Simulation summary

At the r²SCAN+rVV10 on rescaled rev-vdW-DF2 geometries level, B-substituted CoSi₂(110) (one Co replaced in the terminating Co/Si plane) (remark: the same calculation in rev-vdW-DF2 missed its lab check on pure metals) shows a substitution energy (B taken from gaseous BH3 minus 3/2 H2, Co returned to ferromagnetic solid Co) of 0.19 eV and a segregation energy (from the like site 3.8 Å deep, negative if this site is favored) of -0.30 eV.
According to HSE06, Ni_Hf in free-standing monolayer 1T-HfS₂ (remark: such sites, shapes and spins missed their lab check) has a distance from the Ni atom to its nearest neighbour, S (charge 0) of 2.33 Å, a Bader charge of the Ni atom (charge 0) of 0.88 e, a net spin moment (charge -1) of 1 μB, a distance from the Ni atom to its nearest neighbour, S (charge -1) of 2.34 Å, a Bader charge of the Ni atom (charge -1) of 0.88 e and a net spin moment (charge -2) of 2 μB.
At the r2SCAN level, a sulfur–nitrogen defect pair (S_O–N_O) in low quartz (SiO₂) (charge state +1) (remark: such values missed their lab check) shows an initial-state O 1s binding-energy shift from the perfect crystal (one atom 2.6 Å from the defect's centre) of 0.96 eV, an initial-state O 1s binding-energy shift from the perfect crystal (one atom 2.7 Å from the defect's centre) of 1.42 eV, an initial-state O 1s binding-energy shift from the perfect crystal (one atom 2.8 Å from the defect's centre) of 0.84 eV, an initial-state O 1s binding-energy shift from the perfect crystal (mean over 2 atoms 3.0 Å from the defect's centre) of 0.94 eV, an initial-state O 1s binding-energy shift from the perfect crystal (one atom 3.1 Å from the defect's centre) of 1.09 eV and an initial-state O 1s binding-energy shift from the perfect crystal (one atom 3.5 Å from the defect's centre) of 1.26 eV.
According to HSE06+rVV10 on r²SCAN+rVV10 geometries, isolated Al atom on a suspended pristine 1T-PtSe₂ monolayer (remark: the same calculation in r2SCAN+rVV10 missed its lab check; may not be converged) has a binding energy (at its deepest site, against the free atom, positive if bound) of 4.07 eV and an energy relative to the free atom (at the transition state for passing through) of -1.94 eV.
According to r²SCAN+rVV10, polar orthorhombic Hf₀.₅Zr₀.₅O₂ (space group Pca2_1) with 12.5% of the cations replaced by Gd and 12.5% by Ta (no applied stress, one SQS realization with cell contents Hf₁₂Zr₁₂Gd₄Ta₄O₆₄) has a mean Born effective charge of Gd of 4.05 e, a mean Born effective charge of Hf of 5.27 e, a mean Born effective charge of Zr of 5.36 e, a mean Born effective charge of Ta of 6.26 e and a mean Born effective charge of O of -2.64 e.
At the r²SCAN+rVV10 level, a coherently strained Co film on bare TiC(100) (remark: this method missed its lab check on wetting) shows a binding energy per atom of the first monolayer against free atoms (positive if bound) of 3.71 eV.
According to r²SCAN with HSE06 band edges, interstitial Cr in Si2ON2 (space group Cmc21) (remark: a lower state may be missing; less sure for a partly filled d or f shell; an unsure finite-size correction; the host's gap may be too narrow) has a transition level above valence band (+2/+1) of 2.16 eV, a transition level below conduction band (+2/+1) of 4.46 eV, a transition level above valence band (-2/-3) of 6.23 eV and a transition level below conduction band (-2/-3) of 0.39 eV.
According to PBEsol + harmonic transition-state theory on rescaled r²SCAN geometries and vibrations, nitrogen interstitial migration in cubic Nb (space group #229) (p(NH₃) = p(H₂) = 1 bar, assuming a dilute solution and no compound formation) (remark: the same calculation in r2SCAN missed its lab check on diffusivities; beyond the dilute limit, so only a formal value) has a log10 of the permeability in atoms/(m s) (100 °C) of 28.7, a log10 of the permeability in atoms/(m s) (400 °C) of 26.6 and a log10 of the permeability in atoms/(m s) (800 °C) of 25.8.
According to r²SCAN on r²SCAN+rVV10 geometries, a C atom (bonded to 2 H and C, and to Ru of the surface) of intact adsorbed C2H4 on clean RuAl(110) surface (adsorption density 1.00 nm⁻²) has a Bader charge of C (ground state) of -0.15 e, a Bader charge of C (with the core hole, counting its charge) of -1.17 e and an adsorbate's gain of Bader electrons with the core hole (which overstates the charge transfer) of 0.76.
According to r2SCAN, a Ga atom (bonded to 4 O; 2.94 Å from the defect) at interstitial H (charge -1; as H on metal; nearest metals In at 1.8 Å, Ga at 2.7 Å, In at 2.8 Å, Ga at 2.9 Å and Ga at 3.1 Å) in amorphous ternary oxide containing indium and gallium in a mole ratio of 1 to 1 (remark: not checked against measurements; a learned potential made the glass; usually not the lowest form at this charge; without the cell's charged background, about 0.2 eV higher per unit of positive charge; with the core hole its sign may differ) has an initial-state Ga 1s binding-energy shift (relative to its element's mean in the defect-free film) of 0.17 eV and an initial-state Ga 1s binding-energy shift (relative to the same atom without the defect) of 0.00 eV.
At the r²SCAN with HSE06 band edges level, Mn on Si's site in zinc-blende GeSi (space group F-43m) (remark: less sure for a partly filled d or f shell; a charge may not be stable; this method missed its lab check) shows a transition level above valence band (-1/-2) of 1.00 eV and a transition level below conduction band (-1/-2) of 0.10 eV.
According to r²SCAN+rVV10//rev-vdW-DF2, *MoO₂F → *MoO₂ + *F on Mo(110) predosed with oxygen to 10.7 atoms nm⁻² (periodic surface cell of 1.12 square nanometres) (remark: this method puts whole depositions too far uphill; the layer rearranges into a higher form than its reference, and a lower one may exist; the layer has a lower arrangement that the search missed) has a reaction energy (each species adsorbed separately) of 1.12 eV.
At the LAK on r²SCAN geometries level, a Ga atom (bonded to 4 O at 1.84 to 1.95 Å) in amorphous multicomponent oxide with In, Ga and Zn cations in a mole ratio of 2:3:1 (quenched sample no. 2, free of defects) (remark: such values missed their lab check; a learned potential made the glass; the sign means little, as η is near 1) shows a quadrupole coupling C_Q of ⁷¹Ga of 21.1 MHz.
According to r²SCAN+rVV10, tetragonal (P42/nmc) HfO₂:Sr with Sr at a cation-site fraction of 3.12% and compensating V_O at an O-site fraction of 1.56% (no applied stress, one SQS realization with cell contents Hf₃₁SrO₆₃) (remark: not checked against measurements; the tetragonal cell is distorted, and is tetragonal only on average; the atoms moved further after the cell was relaxed, which leaves some stress) has a shortest edge of the pseudocubic cell of 5.072 Å, a middle edge of the pseudocubic cell of 5.084 Å and a longest edge of the pseudocubic cell of 5.181 Å.
According to r2SCAN, a Pt vacancy in a stack of monoclinic HfO2(010) between Pt(111) electrodes (in the electrode's outer plane at interface 1, at a site bonded to 1 O + 9 Pt, 9.4×10¹³ per cm²) (remark: one site in one model) has a shortest distance across the vacancy, Pt-Pt of 2.67 Å.
At the optB88-vdW//rev-vdW-DF2 level, the reaction CH3C(CH3)NC(CH3)(O)O* → CH3C(CH3)NC(CH3)O* + O* on Cu(111) (remark: not checked against measurements) shows a reaction energy (each species adsorbed separately) of -0.02 eV.
At the transition-state theory on rev-vdW-DF2//r²SCAN+rVV10 level, bis(ethylbenzene)molybdenum adsorbed on a full inhibitor layer of pyridine (bound by pyridine → C5H4N* + ½ H2; 4.7 per nm²), less one molecule per cell, on pristine W(110) (1.48 nm² periodic slab model) (remark: not checked against measurements; a structure isn't fully relaxed; with estimated vibrations) shows a Arrhenius activation energy of molecular desorption (250 °C) of 1.04 eV, a log10 of the rate constant of molecular desorption in s⁻¹ (150 °C) of 6.0, a log10 of the rate constant of molecular desorption in s⁻¹ (250 °C) of 8.4 and a log10 of the rate constant of molecular desorption in s⁻¹ (350 °C) of 10.0.
According to rev-vdW-DF2//r²SCAN+rVV10, the reaction SiH4(g) → SiH3* + H* (dissociative adsorption) at the two atoms of one dimer (bare Si and bare Si) on otherwise H-terminated Si(001)-(2×1) (2.36 nm² simulation cell) (remark: r2SCAN+rVV10 missed its lab check on barriers) has an activation barrier (from the adsorbed state) of 0.28 eV, a transition-state energy (relative to the separated reactants) of 0.00 eV, a reverse barrier of 2.15 eV and an overall barrier (largest rise from any state to a later one) of 0.28 eV.
According to HSE06, missing O atom near the interface of a SiO₂ film on Si(001) (0.6 Å from interface 2 in a-SiO₂, coordinated by 2 Si) (remark: one site in one model; one charge is only metastable; this method missed its lab check) has a vertical level above valence band of Si (charge +2 to +1) of 0.36 eV, a relaxation energy after the vertical transition (charge +2 to +1) of 0.59 eV and a mass-weighted displacement ΔQ between the charge states (+2/+1) of 3.8 amu^½ Å.
According to harmonic transition-state theory on optB88-vdW//rev-vdW-DF2, CH₄* dissociation to CH₃* + H* on CH₃C/Ir(111) with 5.8 CH₃C species/nm² (periodic surface cell of 1.03 square nanometres) (remark: the same calculation in rev-vdW-DF2 missed its lab check on clean surfaces' barriers) has a log10 of the forward rate constant in s⁻¹ (200 °C) of 0.6, a log10 of the forward rate constant in s⁻¹ (300 °C) of 2.4, a log10 of the forward rate constant in s⁻¹ (400 °C) of 3.7, a log10 of the backward rate constant in s⁻¹ (300 °C, per site at unit coverages) of 6.3 and a log10 of the reaction probability per collision from the gas (300 °C, if the layer doesn't block it) of -8.0.
According to r²SCAN-D4//ωB97X-D3(BJ), gaseous OsOF4 (name: tetrafluorooxoosmium) has an electronic energy of the triplet relative to the singlet of 0.32 eV.
At the PBEsol level, gamma-ZrNiH₃ (after r2SCAN structural relaxation, unit cell with a < c < b) shows a product ρλ of resistivity and mean free path (constant mean free path, along a) of 12.3 ×10⁻¹⁶ Ω m², a product ρλ of resistivity and mean free path (constant mean free path, along b) of 17.2 ×10⁻¹⁶ Ω m², a product ρλ of resistivity and mean free path (constant mean free path, along c) of 14.3 ×10⁻¹⁶ Ω m² and a product ρλ of resistivity and mean free path (constant mean free path, from the conductivity's mean over directions) of 14.3 ×10⁻¹⁶ Ω m².
According to r2SCAN, an O atom (neighbours Ga at 1.80 Å (which has 4 O), Zn at 1.96 Å (4 O), In at 2.16 Å (5 O); 2.72 Å from the defect) at interstitial H (charge -1; as H on metal; nearest metals Zn at 1.6 Å, Zn at 1.9 Å, Zn at 2.6 Å, Zn at 2.8 Å and Zn at 2.9 Å) in amorphous multicomponent oxide with In, Ga and Zn cations in a mole ratio of 1:1:4 (remark: not checked against measurements; a learned potential made the glass; usually not the lowest form at this charge; includes a lasting rearrangement of the glass; without the cell's charged background, about 0.2 eV higher per unit of positive charge; with the core hole its sign may differ) has an initial-state O 1s binding-energy shift (relative to its element's mean in the defect-free film) of -0.25 eV and an initial-state O 1s binding-energy shift (relative to the same atom without the defect) of -0.63 eV.
At the rev-vdW-DF2 level, the Si-terminated (210) surface of HfSi (indexed with b < c < a) with a layer of adsorbed I atoms (periodic surface cell of 1.07 square nanometres) shows a work function (3.7 per nm²) of 4.77 eV, a mean Bader charge per adsorbate (3.7 per nm²) of -0.49 e, a work function (4.7 per nm²) of 5.13 eV, a mean Bader charge per adsorbate (4.7 per nm²) of -0.46 e, a work function (5.6 per nm²) of 5.20 eV and a mean Bader charge per adsorbate (5.6 per nm²) of -0.44 e.
According to LDA on r²SCAN+rVV10 geometries, an m-ZrO₂ (100) slab in vacuum (P21/c, 6 cation layers) (adsorbate density 3 H₂O/28 Å² on each face) (remark: not checked against measurements) has an energy relative to the bulk monoclinic (P21/c) phase and free H2O at 0 K of -268.2 meV per cation.
At the B2GP-PLYP-D3(BJ)//ωB97X-D3(BJ) level, the Nb(NH₂)⁺ + O + 2e⁻ channel in electron ionization of gaseous NbO(NH₂) (remark: not checked against measurements) shows a thermochemical threshold energy at 0 K of 14.04 eV.
At the DD-r²SCAN level, a carbon interstitial (Cᵢ) in 4H-SiC (net magnetization 1 μB (q = -1), 0 μB (q = -2)) (remark: such values missed their lab check) shows a vertical emission energy if radiative (electron capture at charge -1) of 0.13 eV, a vertical photoionization energy (electron release from charge -2) of 1.07 eV, a vertical emission energy if radiative (hole capture at charge -2) of 2.43 eV and a vertical photoionization energy (hole release from charge -1) of 3.37 eV.
At the rev-vdW-DF2 level, BH₃ on O-precovered Ru(0001) (quarter monolayer, hcp hollows, 2×2 periodicity) (coverage 0.99 per nm², reacted: split into BH2 (on O and Ru) and H (on Ru), 1 B-H bond opened) (remark: not checked against measurements; counts from the monomer, though the vapour can be largely dimers; other products may be lower) shows a reactive adsorption energy from the gas (negative if exothermic) of -2.67 eV.
According to r²SCAN+rVV10, a (110) rs-SrO/rs-BaO SL (1 cation planes alternating with 1, at zero stress, P4mm space group, pseudo-cubic axes ordered a ≤ b) (remark: not checked against measurements) has a lattice constant a of 5.352 Å, a lattice constant b of 5.352 Å, a lattice constant c of 5.351 Å and a volume per formula unit of 38.32 Å³.
According to r2SCAN, an O atom (bonded to 2 In and 2 Zn at 1.91 to 2.35 Å) in amorphous multicomponent oxide with In, Ga and Zn cations in a mole ratio of 5:1:3 (quenched sample no. 1, free of defects) (remark: such values missed their lab check; a learned potential made the glass) has a quadrupole coupling C_Q of ¹⁷O of 3.55 MHz and a field-gradient asymmetry η of 0.46.
According to ωB97M-V//ωB97X-D3(BJ), the gas-phase ligand substitution of IrF₆ with SiH₃N(CH₃)₂, giving Ir(N(CH₃)₂)F₅ and releasing SiH₃F (remark: not checked against measurements; part of the path wasn't followed, so the barrier may be higher; strong spin-orbit coupling is left out) has a transition-state enthalpy at 298 K (relative to the separated reactants, doublet path) of -27.3 kJ/mol.
At the HSE06 ΔSCF level, a Si atom (bonded to 4 O at 1.59 to 1.77 Å; 1.8 Å from the defect's centre; 4.2 Å into the amorphous Si4O5N2 from the interface) at an N vacancy (charge +1; 3.0 Å into the amorphous Si4O5N2 from the interface) in a stack of Si₄O₅N₂ layer on the (001) surface of silicon (remark: atoms' shifts narrowly missed their lab check; one small model of the interface; atoms move off their sites; the frozen core made Si's shifts 12% too large in test molecules) shows a core-level Si 2p binding-energy shift (relative to the same atom without the defect) of 1.70 eV.